Simulation summary

AbA BaB AcA CaC stacking configuration of 4-layer MoS2, stacking sequence read from the bottom up, capital letters denote anions / rev-vdW-DF2 (remark: not checked against measurements) / valence-band maximum (VBM) vs. vacuum above the slab -5.586 eV / CB edge position vs. top vacuum level -4.612 eV